Calculated properties

r2SCAN run on amorphous In-Ga-Zn oxide (In:Ga:Zn = 3:2:1), O atom (bonded to 4 In; 3.36 Å from the defect) at interstitial H (charge +1; as a hydroxyl; nearest metals In at 2.5 Å, In at 2.5 Å, In at 2.6 Å, In at 3.1 Å and Ga at 3.3 Å) (remark: such values missed their lab check; a learned potential made the glass) finished: ¹⁷O quadrupolar coupling constant C_Q = 2.17 MHz, electric-field-gradient (EFG) asymmetry η = 0.42
HSE06 run on β-gallium(III) oxide, Pb substitutional on Ga, charge 0, spin 1/2, on the Ga site with 6 O at a mean 2.00 Å, about Cs symmetry, nucleus: Ga with 4 O at 1.81 to 1.85 Å, 3.44 Å from the atom with the most spin, mean of 2 alike (remark: this charge is never the stable one; the isotropic part lacks core polarization) finished: principal value of A(⁶⁹Ga) closest to zero = 26.0 MHz, ⁶⁹Ga A-tensor eigenvalue of intermediate magnitude = 26.2 MHz, gallium-69 hyperfine parameter along the principal axis of strongest coupling = 31.9 MHz
rev-vdW-DF2//r2SCAN+rVV10 run on bare a-Al2O3, etch step *AlBr + HBr(g) → *AlBr-Br + H (on 1 Br) (HBr splitting its H-Br bond; once the site has reacted with 1 HBr), initial-state d(Al–O) = 1.71, 1.79, 1.82 Å, d(Al–Br) = 2.27 Å, 1.11 nm² surface cell (remark: not checked against measurements; a lower path may exist; one patch of a glass that a learned potential made) finished: energy barrier from the adsorbed reactants to the transition state = 0.89 eV, E(TS) − E(separated reactants) = 0.26 eV
RPBE ΔSCF on r2SCAN+rVV10 geometries run on bare Cu(111), surface Cu atom (bonded to 9 Cu, and to Ta of the adsorbate; 0.1 Å below the adsorbate-free surface's top heavy atom) beside the adsorbed product of the step TaCl5 → TaCl4* + Cl*, coverage 1.14 per nm² (remark: its lab check passed, but had no case like this; the product may have lower forms) finished: Cu 2p3/2 binding energy (referenced to the Fermi level, calibrated to one measured line) = 933.22 eV, XPS chemical shift of Cu 2p3/2 from the substrate component = 0.41 eV
transition-state theory on HSE06-D3(BJ)//r2SCAN+rVV10 with a ωB97M-V cluster correction run on (101)-oriented alpha-cristobalite SiO2 with a silanol number of 4.9 OH/nm2 (all single silanols), reaction O-H* + O-Mg(C5H5)* → (O)2Mg* + CpH (later ligand exchange; following O-H* + MgCp2 → O-Mg(C5H5)* + CpH; the grafted Mg is bonded to one O and one OH of the surface), computational cell spanning 1.63 nm^2 (remark: r2SCAN+rVV10 missed its lab check on barriers; a lower path may exist; may be largely strain; the products lie above the transition state) finished: log₁₀(k/s⁻¹) for barrier crossing at 100 °C = 8.5, log₁₀(k/s⁻¹) for barrier crossing at 200 °C = 9.4, log₁₀(k/s⁻¹) for barrier crossing at 300 °C = 9.9, log₁₀(k/s⁻¹) for barrier crossing at 400 °C = 10.3
rev-vdW-DF2 run on the reaction CH3CH(CH2)NCHCNC(CH3)CH3* → CH3CH(CH)NCHCNC(CH3)CH3* + H* on Co/Si-terminated CoSi2(110) finished: r(C···H) of the scissile bond in the transition structure = 1.65 Å, imaginary frequency of the transition state (magnitude, rigid slab) = 727 1/cm, net adsorbate charge at the transition state from Bader analysis = -2.21 e, zero-point energy contribution to the forward activation barrier = -0.16 eV
optB88-vdW//rev-vdW-DF2 run on cyclo[C(CH3)(SiCl)CHCHCHCH]* splitting into cyclo[C(CH3)(Si)CHCHCHCH]* and Cl* on Si-terminated HfSi(210) (lattice axes b < c < a) (remark: the same calculation in rev-vdW-DF2 missed its lab check) finished: forward activation barrier from the adsorbed reactant = 0.24 eV
r2SCAN ΔSCF on r2SCAN+rVV10 geometries run on Ge(100)-(2×1), with one SH and one H on each dimer, and every SH on the same side of the row, surface S atom (bonded to Ge, and to Zn of the adsorbate; 0.1 Å below the adsorbate-free surface's top heavy atom) beside the adsorbed product of the step S-H* + ZnEt2 → S-ZnEt* + C2H6, coverage 0.78 per nm² (remark: its lab check passed, but had no case like this; the product may have lower forms) finished: BE(S 2p3/2) relative to E_vac of the surface prior to adsorption (single-line experimental calibration) = 166.03 eV
transition-state theory on PBEsol run on a single Ta adatom on Hf(0001) (remark: the same calculation in r2SCAN+rVV10 missed its lab check on barriers) finished: hopping rate per path in the easiest direction at 25 °C = 3.3e+10 s⁻¹
PBEsol on HSE06 geometries run on SiO2/Si(001) under 1.5% biaxial compressive strain, interstitial O (charge 0; 8.1 Å into the Si from the interface; nearest its centre are O at 0.0 Å, Si at 1.6 Å and Si at 1.6 Å) in a stack (remark: atoms' shifts narrowly missed their lab check; one small model of the interface) finished: initial-state ΔBE(Si 2p) due to the defect (avg. of 2 atoms, 1.6 Å from defect center) = 0.21 eV, change in initial-state Si 2p binding energy caused by the defect at one atom 2.9 Å from its centre = -0.18 eV, change in initial-state Si 2p binding energy caused by the defect at one atom 3.0 Å from its centre = -0.18 eV, change in initial-state Si 2p binding energy caused by the defect at one atom 3.1 Å from its centre = -0.16 eV, initial-state ΔBE(Si 2p) due to the defect (avg. of 2 atoms, 3.2 Å from defect center) = -0.12 eV, change in initial-state Si 2p binding energy caused by the defect at one atom 3.3 Å from its centre = -0.14 eV
transition-state theory on HSE06-D3(BJ)//r2SCAN+rVV10 run on β-Si3N4(0001) with 6.0 Si-H and 6.0 NH per nm², etch step (*N)2(*NH)SiH + HF(g) → (*N)2(*NH)SiF + H2(g) (HF replacing H), lateral cell size: 1.50 nm² (remark: r2SCAN+rVV10 missed its lab check on barriers) finished: log10 of the elementary-step rate per free surface site in s⁻¹ from the gas at p = 1 Torr and T = 25 °C = -17.9, log10 of the elementary-step rate per free surface site in s⁻¹ from the gas at p = 1 Torr and T = 250 °C = -9.1, log10 of the elementary-step rate per free surface site in s⁻¹ from the gas at p = 1 Torr and T = 600 °C = -4.3, log₁₀ of the surface reaction rate constant k (s⁻¹) from the adsorbed state at 25 °C = -15.0, log₁₀ of the surface reaction rate constant k (s⁻¹) from the adsorbed state at 250 °C = -3.2, log₁₀ of the surface reaction rate constant k (s⁻¹) from the adsorbed state at 600 °C = 3.1
ωB97X-D3(BJ) run on pre-reactive complex for the oxidative addition reaction Ru(C6H6) + PH3 → RuH(C6H6)(PH2) in the gas phase, S = 1 finished: Hirshfeld fragment charge (first reactant) = -0.03 e, net spin population on the first reactant fragment = 1.82
HSE06+D3(BJ) run on interstitial H near the interface of h-BN on monolayer WSe2, 0.5 Å into the monolayer WSe2 from interface 2, bonded to 1 N at charge +1, bonded to 1 B at charge -1 (remark: one site in one model; a metastable level; includes a wider rearrangement of the stack; not converged with the cell's size; this method missed its lab check) finished: trap energy above the valence band of 1L WSe2, +1/0 transition = 1.58 eV, adiabatic (+1/0) trap level below the monolayer WSe2 conduction band = 0.16 eV, transition level above valence band of h-BN (+1/0) = 3.09 eV, transition level below conduction band of h-BN (+1/0) = 2.44 eV, trap energy above the valence band of 1L WSe2, 0/-1 transition = 0.97 eV, adiabatic (0/-1) trap level below the monolayer WSe2 conduction band = 0.78 eV
PBEsol on HSE06 geometries run on monoclinic hafnia (space group #14), Cu at an interstitial site next to a Mg substitutional on Hf, charge +2, spin 1/2, about C1 symmetry, nucleus: Hf with 7 O at 2.06 to 2.18 Å, 2.17 Å from the atom with the most spin finished: spin-up minus spin-down electron count in the atom's Voronoi cell = -0.009 electrons
r2SCAN run on amorphous In-Ga-Zn oxide (In:Ga:Zn = 1:1:4), Ga atom (with a share of the trapped electrons; neighbours O at 1.86, 1.88 and 2.05 Å; nearest metal Zn at 2.41 Å; 2.38 Å from the defect) at an O vacancy holding one H (charge -1; as H on metal; the missing O was bonded to 2 Ga and 2 Zn; nearest metals Zn at 1.3 Å, Ga at 1.9 Å, Ga at 2.4 Å, Zn at 2.5 Å and Zn at 2.9 Å) (remark: such values missed their lab check; a learned potential made the glass; metals trap two of the electrons, and in HSE06 such forms are almost never as stable as charge +1) finished: ⁷¹Ga QCC (C_Q) = -29.6 MHz, electric-field-gradient (EFG) asymmetry η = 0.72
r2SCAN run on cubic zinc telluride, F at an interstitial site, at the energy minimum of the migration path (remark: not checked against measurements) finished: min eig(Pij), elastic dipole tensor, q = -1, EF − E_VBM = 0 (positive for expansion) = 0.7 eV, P2 (principal elastic dipole components ordered P1 ≤ P2 ≤ P3, positive = expansive), q = -1, EF = E_VBM = 0.7 eV, highest principal component of the elastic dipole tensor, P_max (charge state -1, Fermi level at the valence band maximum, positive for expansion of the host) = 1.9 eV